First-principles data

Compound & Space group & Case & Theory & Remark & Result & observed \\
\hline
(0001) surface of β-Si3N4 with 6.0 OH and 6.0 NH groups per square nanometre & - & trichloro(cyclopentadienyl)hafnium adsorbed, 1.50 nm² cell & r2SCAN+rVV10 & includes a surface proton's move; the slab has a lower form & change in surface dipole moment per simulation cell upon adsorption (positive when its positive end faces outward) 0.14 e Å; ΔE_ZPE of adsorption 0.03 eV; ΔS_ads (harmonic, 250 °C, 1 bar) -209 J/(mol K) & - \\
BAs & F-43m & P on As's site at the coherent twin boundary on (111), a rotation twin, charge 0 & PBEsol on rescaled r2SCAN geometries (VASP) & not checked against measurements & segregation energy at the site closest to the fault plane (negative = bound) 0.035 eV; segregation energy at the lowest-energy site near the fault (negative = bound) -0.001 eV & - \\
Si-Si scission by F⁻(aq) (Si model cluster: Si(SiH3)2(OH)-SiH3) & - & 2 further explicit waters, etchant at 1 mol/L, associative path & ωB97M-V/C-PCM//B3LYP-D4 & this method missed its lab check; in ωB97M-V/SMD it lies below a neighboring minimum, so is no barrier from that side & free energy of the third activated complex (H transfer) relative to the sum of the individual reactant free energies at 25 °C 32.3 kJ mol⁻¹ & - \\
Ru(0001) surface with a 1/4 ML p(2×2) oxygen adlayer in hcp hollow sites & - & I atom (bonded to Hf, and to 3 Ru of the surface; one of 2 alike) of intact adsorbed HfI4, coverage 0.99 per nm² & r2SCAN ΔSCF on r2SCAN+rVV10 geometries & its lab check passed, but had no case like this; partly dissociated, with a bond stretched by over 18%; a bond of the surface opens & iodine 3d5/2 electron binding energy below the Fermi level after calibration against a single experimental peak 620.01 eV & - \\
MnP-type NiSi & Pnma & - & rev-vdW-DF2 & - & E_form -0.49 eV per atom & formation enthalpy -83.9 kJ/mol, or -0.435 eV/atom (298 K) \\
isolated neutral Cd–Xe diatomic system & - & lowest electronic state found, classical scattering by the repulsive part of the potential, by centre-of-mass energy & scalar-relativistic ωB97M-V & not checked against measurements & transport cross-section σ_tr at E = 100 eV 5.70 Å²; transport cross-section σ_tr at E = 300 eV 3.66 Å²; transport cross-section σ_tr at E = 1000 eV 2.09 Å²; transport cross-section σ_tr at E = 3000 eV 1.12 Å² & - \\
amorphous InGaZnO4 & - & O atom (bonded to 1 In, 1 Ga and 2 Zn; 3.26 Å from the defect) at an O vacancy holding one H (charge -1; as H on metal; the missing O was bonded to 2 Ga and 2 Zn; nearest metals Zn at 2.0 Å, Ga at 2.0 Å, Zn at 2.0 Å, Ga at 2.4 Å and Zn at 3.3 Å) & HSE06 on r2SCAN geometries & such values missed their lab check; a learned potential made the glass; metals trap two of the electrons, and in HSE06 such forms are almost never as stable as charge +1 & C_Q (e²qQ/h) of ¹⁷O -2.32 MHz & - \\
H-terminated Si(110) & - & reaction GeH3SiH3(g) + H* → SiH3* + GeH4(g) (exchange with a surface group; the molecule's Si atom gives one of its own H atoms to the leaving group, and takes the surface's) at a surface Si atom, 1.25 nm² cell & r2SCAN+rVV10 & - & change in the supercell dipole moment along the outward surface normal from the pre-reaction surface to the TS 0.21 e Å; Hirshfeld (stockholder) charge of the reacting Ge atom in the transition structure 0.30 e; Δμ_z per cell (z outward, surface after the step minus surface before, any gaseous product removed) -0.01 e Å & - \\
the gas-phase ion-pair formation e⁻ + ZnEt(NiPr2) → ZnEt⁻ + NiPr2⁺ (rearranged) + e⁻ & - & - & PBE0-D3(BJ)//ωB97X-D3(BJ) & not checked against measurements & reaction threshold energy from thermochemistry at 0 K 7.36 eV & - \\
the reaction W(OH)Cl4* → WOCl4* + H* on W(110) & - & - & rev-vdW-DF2 & this method missed its lab check & activation energy from the adsorbed reactant 0.73 eV & - \\
gas-phase dissociation SnMe(NMe2)3⁺ → SnMe(NMe2)2 + NMe2⁺ & - & - & ωB97M-V//ωB97X-D3(BJ) & not checked against measurements; a ground state's spin is unsure; the ion is taken intact, though it has a lower isomer & D(0 K) 4.35 eV & - \\
hydroxyl-terminated monoclinic-phase HfO2(001) carrying 7.6 bridging OH groups per nm² & - & etch step *Hf + *OH + HI(g) → *Hf-I + H2O(g) (HI turning OH into H2O), 1.06 nm² cell & transition-state theory on ωB97M-V//r2SCAN+rVV10 & not checked against measurements; a barrierless path may exist; the products lie above the transition state & log10 of the reaction rate per free site (s⁻¹) from the gas at 1 Torr and 250 °C 4.3; log10 of the reaction rate per free site (s⁻¹) from the gas at 1 Torr and 600 °C 3.6; lg(k/s⁻¹) at 25 °C, reactant already adsorbed 7.8; lg(k/s⁻¹) at 250 °C, reactant already adsorbed 9.6; lg(k/s⁻¹) at 600 °C, reactant already adsorbed 10.5 & - \\
vapor-phase oxidative addition (OA) step Pt(CH3)2(CO) + H2 → PtH2(CH3)2(CO) & - & - & PBE0-D3(BJ)//ωB97X-D3(BJ) & the same calculation in ωB97M-V missed its lab check on activation energies; strong spin-orbit coupling is left out & ΔH_TS (T = 298 K, triplet, step 1/2, rel. to separated reactants) 168.6 kJ mol⁻¹ & - \\
gaseous GaCl(OH)2 & - & name: chlorodihydroxogallium & binary-encounter-Bethe (BEB) theory on Hartree-Fock orbitals with an ωB97M-V threshold & not checked against measurements & maximum total electron ionization cross section σ_max 8.74 Å²; energy of the electron-impact ionisation cross-section maximum 88 eV & - \\
bare Mo(110) & - & reaction Hf(NMe2)4 → Hf(NMe2)3* + NMe2* (Hf(NMe2)4 = tetrakis(dimethylamido)hafnium) at a full inhibitor layer of pyridine (bound by pyridine → C5H4N* + ½ H2; 4.6 per nm²), 1.54 nm² cell & r2SCAN+rVV10 & - & reacting Hf-N distance at the transition state 2.77 Å; reacting N-Mo distance at the transition state 2.19 Å & - \\
AlN & - & arsenic incorporated on the nitrogen sublattice, charge +1, spin 1/2, about C3v symmetry, nucleus: Al with 4 N at 1.86 to 1.93 Å, 4.77 Å from the atom with the most spin, mean of 3 alike & PBEsol on HSE06 geometries & the isotropic part lacks core polarization & ²⁷Al Fermi contact coupling A_iso 6.22 MHz; axial hyperfine coupling constant b of ²⁷Al with A∥ = a + 2b 1.67 MHz & - \\